{"compound": "Sr3SnSe4", "space_group": "Pmn21", "method": "r2SCAN meta-GGA", "enthalpy of formation [eV/atom]": -1.9}